vacant O site near the amorphous Al₂O₃/monolayer WSe₂ interface, within a-Al₂O₃, 2.1 Å beyond interface 2, first shell of 3 Al by HSE06+D3(BJ) (remark: one site in one model; one charge is only metastable; this method missed its lab check) → +1/0 transition energy above the valence-band top of single-layer WSe₂ -0.39 eV, ε(+1/0) below the CBM of monolayer WSe₂ 2.14 eV, (+1/0) charge transition level above the VBM of amorphous Al₂O₃ 1.85 eV, (+1/0) charge transition level below the CBM of amorphous Al₂O₃ 3.59 eV
near-interface V_N–F complex for h-BN on single-layer WSe₂, 1.9 Å into the h-BN from interface 1 by HSE06+D3(BJ) (remark: one site in one model; a metastable level; includes a wider rearrangement of the stack; this method missed its lab check) → +2/+1 transition energy above the valence-band top of single-layer WSe₂ 0.56 eV
Se vacancy with added Cl near the interface of amorphous HfO₂ on monolayer WSe₂, interface 1, 1.6 Å deep in the monolayer WSe₂ by TASK (remark: one site in one model; a metastable level in HSE06; the same calculation in HSE06 missed its lab check) → +1/0 transition energy above the valence-band top of single-layer WSe₂ 1.12 eV